Calculations on C on O's site with added H near the interface of amorphous Al2O3 on amorphous InGa3Zn2O8 (1.0 Å into the amorphous InGa3Zn2O8 from interface 1) with hybrid DFT (HSE06) (remark: one site in one model; the passivant doesn't stay bonded at the defect; its depth differs with its charge) yield a M_tot (spin) for charge state +7 of 0.00 μ_B.
With hybrid DFT (HSE06), we obtain for a Ge vacancy near the SiO2/strained Si0.75Ge0.25(110) interface (in-plane lattice parameter of Si) (depth in Si0.75Ge0.25 = 2.9 Å relative to interface 1, first-shell neighbours 1×Ge, 3×Si) (remark: one site in one model) a M_tot (spin) for charge state +1 of 1 μ_B, a shortest Si–Ge separation across the vacancy, charge state +1 of 2.83 Å and a largest Hirshfeld atomic magnetic moment, on Si, in charge state +1 of 0.38 μ_B.
Calculations on Zr on Si's site near the interface of Hf0.5Zr0.5O2/SiO2 on Si(001) (second SiO2/Hf0.5Zr0.5O2 interface (3), 0.4 Å into the amorphous SiO2, at a site bonded to 4 O) with hybrid DFT (HSE06) (remark: one site in one model) yield a M_tot (spin) for charge state 0 of 0.00 μ_B, a shortest interatomic distance from the Zr atom to a bonded neighbour, O, charge state 0 of 1.955 Å and a net atomic charge on the Zr atom from IAO population analysis, charge state 0 of 1.64 e.
Calculations on V_Si near the interface of HfO2/SiO2 on Si0.75Ge0.25(001) strained to Si (Si0.75Ge0.25 side of interface 4, 1.6 Å in, lower Si0.75Ge0.25 (001) face against SiO2, 4 Si first neighbours) with hybrid DFT (HSE06) (remark: one site in one model) yield a M_tot (spin) for charge state 0 of 0.00 μ_B and a d_min(Si–Si) across the vacancy, q = 0 of 2.96 Å.
Calculations on oxygen interstitial close to the amorphous HfO2/amorphous SiO2 interface (on the a-HfO2 side, 6.0 Å from interface 1, bonds: 2 O at charge +2, 3 Hf at charge -2) with hybrid DFT (HSE06) (remark: one site in one model) yield a M_tot (spin) for charge state +2 of 0.00 μ_B, a shortest interatomic distance from the O atom to a bonded neighbor, O, charge state +2 of 1.411 Å and a net atomic charge on the O atom from IAO population analysis, charge state +2 of -0.03 e.
With hybrid DFT (HSE06), we obtain for O-site C with added H close to the a-SiO2/a-InGaZnO4 interface (at a depth of 2.2 Å in amorphous InGaZnO4 from interface 2) (remark: one site in one model) a M_tot (spin) for charge state 0 of 1 μ_B and a largest Hirshfeld atomic magnetic moment, on C, in charge state 0 of 0.56 μ_B.
With rev-vdW-DF2 on r2SCAN+rVV10 geometries, we obtain for one S atom on free-standing monolayer 1H-WS2 with two S vacancies, one in each face and as close as they can be (at the TS for diffusion through the layer) (remark: bonds of the sheet break open; changing places with one of the sheet's atoms may be far easier) a total m_spin of 2 μ_B.
Calculations on an O vacancy near the interface of SiO2 on the polar faces of 4H-SiC (model 3) (3.1 Å into the amorphous SiO2 from interface 2, the C face, (000-1), of 4H-SiC against SiO2, at a site bonded to 2 Si) with hybrid DFT (HSE06) (remark: one site in one model) yield a M_tot (spin) for charge state 0 of 0.00 μ_B and a d_min(Si–Si) across the vacancy, q = 0 of 2.35 Å.
With hybrid DFT (HSE06), we obtain for molybdenum on the nitrogen site in freestanding monolayer h-BN (remark: the spin is unsure; such sites, shapes and spins missed their lab check) a M_tot (spin only, q = +1) of 0.0 μ_B.
Calculations on a Si vacancy near the interface of SiO2 on Si(111) (4.7 Å into the Si from interface 2, at a site bonded to 4 Si) with hybrid DFT (HSE06) (remark: one site in one model) yield a M_tot (spin) for charge state +1 of 1 μ_B, a d_min(Si–Si) across the vacancy, q = +1 of 2.69 Å and a largest Hirshfeld atomic magnetic moment, on Si, in charge state +1 of 0.43 μ_B.
Calculations on the oxygen vacancy near the interface between Al2O3 and As-terminated GaAs(001) (d = 2.2 Å from interface 1 (upper As-terminated GaAs(001)/a-Al2O3 interface) into amorphous Al2O3, coordinated by 4 Al) with hybrid DFT (HSE06) (remark: one site in one model) yield a M_tot (spin) for charge state 0 of 0.00 μ_B and a d_min(Al–Al) across the vacancy, q = 0 of 2.81 Å.
With hybrid DFT (HSE06), we obtain for interstitial H near the Ge(001)/SiO2 interface (4.2 Å into the Ge from interface 2, bonded to 2 Ge at charge +1, bonded to 1 Ge at charge -1) (remark: one site in one model) a M_tot (spin) for charge state 0 of 1 μ_B, a shortest interatomic distance from the H atom to a bonded neighbour, Ge, charge state 0 of 1.688 Å, a net atomic charge on the H atom from IAO population analysis, charge state 0 of -0.07 e and a largest Hirshfeld atomic magnetic moment, on Ge, in charge state 0 of 0.26 μ_B.